Within r²SCAN, the (331) surface of fluorite-type PtAl2 (Fm-3m) is found to have a surface energy of 1.49 J/m2.
monoclinic ordered K₀.₅Na₀.₅N₃(1 1 -1) surface (No. 12) was studied in r2SCAN+rVV10, where its surface energy equals 0.24 J/m2.
tetragonal I₂Li₄O(0 0 1) surface (No. 139) was studied in r2SCAN+D4, where its surface energy equals 0.10 J/m2.
Within GGA-PBE, rhombohedral Au₇Rb₄Sn₂(01-15) surface (No. 166) (remark: perhaps lowered by a distortion) is found to have a surface energy of 0.30 J/m2.
Within r2SCAN+rVV10, cubic AcIn₃(1 0 0) surface (No. 221) is found to have a surface energy of 0.88 J/m2.
The (110) surface of Ag11Sb (Cmcm) was studied in r²SCAN, where its surface energy equals 0.81 J/m2.
Within r²SCAN, the (331) surface of LuYPd2 (Fm-3m) is found to have a surface energy of 1.26 J/m2.
Within r²SCAN, tetragonal Rh₂Si₂Tb(1 0 3) surface (No. 139) is found to have a surface energy of 1.74 J/m2.
The (11-22) facet of hexagonal copper monosulfide (CuS) (No. 186) was studied in r²SCAN, where its surface energy equals 0.55 J/m2.
Within r²SCAN, tetragonal Nb₅Sb₂Si(2 1 1) surface (No. 140) is found to have a surface energy of 1.72 J/m2.
Within r²SCAN, the (331) surface of Ir2CuAl (Fm-3m) is found to have a surface energy of 2.48 J/m2.
The (1 0 1) facet of tetragonal cesium tetrabromopalladate(II) (Cs₂PdBr₄) (No. 123) was studied in r2SCAN+rVV10, where its surface energy equals 0.22 J/m2.
Within r²SCAN, orthorhombic CaDySi(1 0 1) surface (No. 62) is found to have a surface energy of 0.81 J/m2.
orthorhombic AcCu(1 0 1) surface (No. 62) was studied in r²SCAN, where its surface energy equals 0.82 J/m2.
Within r2SCAN+rVV10, orthorhombic BLaN₂(0 1 0) surface (No. 36) is found to have a surface energy of 1.44 J/m2.
full-Heusler Fe₂SiTi(1 1 1) surface (spin-restricted) was studied in r²SCAN (remark: may be polar), where its surface energy equals 3.51 J/m2.
orthorhombic GeRh₂(0 1 2) surface (No. 62) was studied in r²SCAN, where its surface energy equals 1.92 J/m2.
Within r²SCAN, trigonal LaLi₃Sb₂(0001) surface (No. 164) (same facet, different termination) (remark: may be polar) is found to have a surface energy of 0.67 J/m2.
Within r2SCAN+rVV10, triclinic S₄SiZr(0 1 -1) surface (No. 2) is found to have a surface energy of 0.28 J/m2.
rhombohedral AlAsSeZn(11-20) surface (No. 160) was studied in r2SCAN+rVV10, where its surface energy equals 0.77 J/m2.
rock-salt zirconium monoarsenide(1 0 0) surface was studied in GGA-PBE, where its surface energy equals 0.56 J/m2.
cubic magnesium stannide(1 1 1) surface was studied in r²SCAN, where its surface energy equals 0.51 J/m2.
The (001) surface of Lu3InTe5 (P21/m) (another cut) was studied in r2SCAN+rVV10 (remark: may be polar), where its surface energy equals 0.69 J/m2.
trigonal NO₂V₆(10-10) surface (No. 162) was studied in r²SCAN, where its surface energy equals 2.11 J/m2.